At the DFT (r2SCAN) level, cubic InAuZr (P-43m, No. 215) shows a formation enthalpy of -0.33 eV/atom. According to r²SCAN+rVV10, ZnGeIn2O5 (P3m1) has a formation enthalpy of -1.40 eV/atom. At the rMS-RPBEl level, tetragonal Pt5ScSb (P4/mmm, No. 123) shows a formation enthalpy of -0.78 eV/atom. At the r²SCAN+SOC level, tetragonal BiZnBaSb (I4/mmm, No. 139) (remark: doubtful: it includes the strain energy of another functional's geometry) shows a formation enthalpy of -0.71 eV/atom.